First-principles data

We ran DFT-r2SCAN on KNa3Pa4O12 (Im-3, No. 204) and found that its density of states effective mass for electrons is 4.2 m_e, its CB effective density of states at 300 K is 2.2e+20 per cm³, its gap to the next-higher conduction band is 0.15 eV, its hole eff. mass is 1.5 m_e, its density of states effective mass of holes is 3.5 m_e and its NV (300 K) is 1.6e+20 per cm³. We ran r2SCAN shifted to the HSE06 gap on Rb2KAgF5 (C2/m, No. 12) and found that its index of refraction for 589 nm light polarized perpendicular to the bc-plane is 1.53, its refractive index along the b axis at 589 nm is 1.54 and its refractive index for 589 nm light polarised parallel to the c-axis is 3.30. We ran DFT-r2SCAN on Hf4TaRu5 (P4/mmm, No. 123) and found that its ε′(633 nm) is 10 and its imaginary part of the dielectric function at 633 nm is 22. When Mg3IrPd2In3 (P-62m, No. 189) is calculated with DFT-r2SCAN, the intraband plasma frequency is 4.60 eV, the RMS Fermi velocity is 6.43 ×10⁵ m/s, the resistivity–mean free path product (ρλ) is 16.2 ×10⁻¹⁶ Ω m², the minimum plasma energy ħω_p is 4.37 eV, the ωp,max is 4.72 eV and the electrical resistivity times electron mean free path (ρ·λ) for transport along the best axis is 16.1 ×10⁻¹⁶ Ω m².